DFT results

Mo substituting for Ir at the Σ5 (310)[001] symmetric tilt grain boundary in CsCl-type IrAl, one solute atom per 0.85 nm² | RPBE (remark: not checked against measurements) | impurity segregation energy at the most favourable site with respect to a substitutional lattice site in bulk IrAl (negative = exothermic): 0.03 eV